Computed values

SrCa2WN4 in #61 by DFT-r2SCAN => electronic part of the relative permittivity at the r²SCAN level 4.86
CuGaSeS in #9 by DFT-r2SCAN => electronic part of the relative permittivity at the r²SCAN level 8.29
ZnSb2O6 in #136 by DFT-r2SCAN => electronic part of the relative permittivity at the r²SCAN level 4.15
HfO2 in #29 by DFT-r2SCAN => electronic part of the relative permittivity at the r²SCAN level 4.70 [experiment: HfO2 (phase not stated): electronic permittivity = 4 (refractive index squared)]